| Crystal | Space group | Method | Result |
|---|---|---|---|
| W2Ti2Pb3O13 | Fmm2, #42 | r²SCAN+rVV10 | calculated density 8.69 g cm⁻³; energy above the convex hull of competing phases 89 meV atom⁻¹; cohesive energy 5.98 eV/atom |
| Sc2BaSe4 | Pnma, #62 | r2SCAN meta-GGA | calculated density 4.96 g cm⁻³; energy above the convex hull of competing phases -37 meV atom⁻¹; cohesive energy 5.01 eV/atom |
| Mo4MnZnO8 | F-43m, #216 | r²SCAN+U | calculated density 6.10 g cm⁻³; energy above the convex hull of competing phases 2 meV atom⁻¹ |
| Al2CaP2 | P6_3/mmc, #194 | r²SCAN+rVV10 | calculated density 2.44 g cm⁻³; energy above the convex hull of competing phases 24 meV atom⁻¹; cohesive energy 4.25 eV/atom |
| Rh2Ga4O9 | P-3c1, #165 | r2SCAN meta-GGA | calculated density 6.94 g cm⁻³; energy above the convex hull of competing phases 54 meV atom⁻¹; cohesive energy 4.79 eV/atom |
| Ag8MnIn7Te12Se3I | P1 | r²SCAN+rVV10 | calculated density 5.84 g cm⁻³; energy above the convex hull of competing phases 24 meV atom⁻¹; cohesive energy 3.08 eV/atom |
| CdCm2Se4 | Fd-3m, #227 | r²SCAN+rVV10 | calculated density 7.36 g cm⁻³; energy above the convex hull of competing phases 60 meV atom⁻¹; cohesive energy 4.54 eV/atom |
| SbS | P2_1/c, #14 | r²SCAN+rVV10 | calculated density 4.40 g cm⁻³; energy above the convex hull of competing phases 43 meV atom⁻¹; cohesive energy 3.16 eV/atom |